TaNbP2O10 (Pm, #6) by r2SCAN -> P-site bond length averaged over the 5 nearest neighbours 1.703 angstrom